| compound | case | theory | remark | result |
|---|---|---|---|---|
| gaseous CuCl(NH3) | name: amminechlorocopper | B2GP-PLYP-D3(BJ)//ωB97X-D3(BJ) | not checked against measurements | vertical electron affinity 0.26 eV; adiabatic electron affinity 0.31 eV; anion vertical detachment energy 0.30 eV |
| gaseous [AlBr3]2 | name: aluminium tribromide dimer | B2GP-PLYP-D3(BJ)//ωB97X-D3(BJ) | not checked against measurements | vertical electron affinity 0.20 eV; adiabatic electron affinity (the anion is rearranged) 1.83 eV; anion vertical detachment energy (the anion is rearranged) 4.65 eV |